InIrSe3 [#12], at 600 kelvin by r2SCAN → median speed of heat-carrying phonons along the highest-κ direction 1.7 km/s, median phonon lifetime (heat-carrying modes, κ_max direction) 27 ps
ZrCl4 [#13], at 300 kelvin by r²SCAN+rVV10 → median speed of heat-carrying phonons along the highest-κ direction 1.3 km/s, median phonon lifetime (heat-carrying modes, κ_max direction) 4.0 ps
CaNiPd3O8 [#166], at 600 kelvin by r²SCAN+U → median velocity of phonons carrying heat along the worst-conducting direction 1.8 km/s, median heat-carrier lifetime in the least thermally conductive direction 12 ps
Sm2OSeF2 [#176], at 600 kelvin by r2SCAN → median speed of heat-carrying phonons along the highest-κ direction 1.6 km/s, median phonon lifetime (heat-carrying modes, κ_max direction) 4.1 ps
GeP2S6 [R3], at 600 K by r²SCAN+rVV10 → median velocity of phonons carrying heat along the worst-conducting direction 2.1 km/s, median heat-carrier lifetime in the least thermally conductive direction 16 ps
KNb3O8 [#63], at 300 kelvin by r2SCAN → median speed of heat-carrying phonons along the highest-κ direction 2.4 km/s, median phonon lifetime (heat-carrying modes, κ_max direction) 2.6 ps
KCuHfSe2S [#63], at 300 kelvin by r2SCAN → median speed of heat-carrying phonons along the highest-κ direction 1.9 km/s, median phonon lifetime (heat-carrying modes, κ_max direction) 7.6 ps
Sn3IrS8 [C2/m], at 300 K by r²SCAN+rVV10 → median velocity of phonons carrying heat along the worst-conducting direction 1.1 km/s, median heat-carrier lifetime in the least thermally conductive direction 83 ps
Ca3Mg2Cu2Sb4 [#164], at 600 kelvin by r²SCAN+rVV10 → median speed of heat-carrying phonons along the highest-κ direction 1.7 km/s, median phonon lifetime (heat-carrying modes, κ_max direction) 4.1 ps
AgAl5Se8 [#111], at 300 kelvin by r²SCAN+rVV10 → median speed of heat-carrying phonons along the highest-κ direction 1.4 km/s, median phonon lifetime (heat-carrying modes, κ_max direction) 12 ps
AuF [#11], at 300 kelvin by r²SCAN+rVV10 → median velocity of phonons carrying heat along the worst-conducting direction 0.73 km/s, median heat-carrier lifetime in the least thermally conductive direction 10 ps
FeCl3 [#149], at 300 kelvin by r²SCAN+U+rVV10 → median speed of heat-carrying phonons along the highest-κ direction 1.9 km/s, median phonon lifetime (heat-carrying modes, κ_max direction) 8.1 ps
CsGa3(SeO3)2F6 [#186], at 600 kelvin by r2SCAN → median velocity of phonons carrying heat along the worst-conducting direction 1.4 km/s, median heat-carrier lifetime in the least thermally conductive direction 8.6 ps
PtAu2F8 [#2], at 300 kelvin by r²SCAN+rVV10 → median velocity of phonons carrying heat along the worst-conducting direction 1.1 km/s, median heat-carrier lifetime in the least thermally conductive direction 8.3 ps
CdMn3Br8 [R-3m], at 300 K by r²SCAN+U+rVV10 → median velocity of phonons carrying heat along the worst-conducting direction 1.1 km/s, median heat-carrier lifetime in the least thermally conductive direction 25 ps
PdSeO3 [#62], at 300 kelvin by r2SCAN → median speed of heat-carrying phonons along the highest-κ direction 2.2 km/s, median phonon lifetime (heat-carrying modes, κ_max direction) 13 ps
CuO [#87], at 600 kelvin by r2SCAN → median velocity of phonons carrying heat along the worst-conducting direction 2.3 km/s, median heat-carrier lifetime in the least thermally conductive direction 23 ps
LaCuMgS3 [#11], at 300 kelvin by r2SCAN → median velocity of phonons carrying heat along the worst-conducting direction 1.9 km/s, median heat-carrier lifetime in the least thermally conductive direction 19 ps
NaScP2S6 [#43], at 600 kelvin by r2SCAN → median speed of heat-carrying phonons along the highest-κ direction 1.9 km/s, median phonon lifetime (heat-carrying modes, κ_max direction) 3.4 ps
YTeF [#129], at 300 kelvin by r²SCAN+rVV10 → median speed of heat-carrying phonons along the highest-κ direction 2.1 km/s, median phonon lifetime (heat-carrying modes, κ_max direction) 2.9 ps
HoAsS [Pnma], at 600 K by r2SCAN → median speed of heat-carrying phonons along the highest-κ direction 1.7 km/s, median phonon lifetime (heat-carrying modes, κ_max direction) 4.9 ps
RbFe2Se3 [#63], at 600 kelvin by r²SCAN+rVV10 → median speed of heat-carrying phonons along the highest-κ direction 1.2 km/s, median phonon lifetime (heat-carrying modes, κ_max direction) 1.4 ps
GeAsS [#52], at 300 kelvin by r²SCAN+rVV10 → median speed of heat-carrying phonons along the highest-κ direction 2.0 km/s, median phonon lifetime (heat-carrying modes, κ_max direction) 31 ps
La2OSe2 [#62], at 300 kelvin by r²SCAN+rVV10 → median speed of heat-carrying phonons along the highest-κ direction 1.6 km/s, median phonon lifetime (heat-carrying modes, κ_max direction) 8.2 ps
AgInW2O8 [C2/c], at 600 K by r2SCAN → median speed of heat-carrying phonons along the highest-κ direction 1.9 km/s, median phonon lifetime (heat-carrying modes, κ_max direction) 4.3 ps
Al2Te5 [#12], at 600 kelvin by r²SCAN+rVV10 → median speed of heat-carrying phonons along the highest-κ direction 1.4 km/s, median phonon lifetime (heat-carrying modes, κ_max direction) 6.2 ps
BaMn(PO4)2 [#12], at 300 kelvin by r²SCAN+U → median velocity of phonons carrying heat along the worst-conducting direction 2.3 km/s, median heat-carrier lifetime in the least thermally conductive direction 8.2 ps
β′-MoO3 [#14], at 600 kelvin by r2SCAN → median speed of heat-carrying phonons along the highest-κ direction 2.9 km/s, median phonon lifetime (heat-carrying modes, κ_max direction) 0.81 ps
NaNbSe2 [P63/mmc], at 300 K by r2SCAN → median velocity of phonons carrying heat along the worst-conducting direction 1.2 km/s, median heat-carrier lifetime in the least thermally conductive direction 6.8 ps
forsterite (Mg2SiO4) [#62], at 300 kelvin by r2SCAN → median speed of heat-carrying phonons along the highest-κ direction 3.9 km/s, median phonon lifetime (heat-carrying modes, κ_max direction) 5.4 ps
moncheite (PtTe2), at 300 kelvin by r²SCAN+rVV10 → median velocity of phonons carrying heat along the worst-conducting direction 0.69 km/s, median heat-carrier lifetime in the least thermally conductive direction 29 ps
Ta4AlC3 MAX phase, at 300 kelvin by r2SCAN → median speed of heat-carrying phonons along the highest-κ direction 1.6 km/s, median phonon lifetime (heat-carrying modes, κ_max direction) 48 ps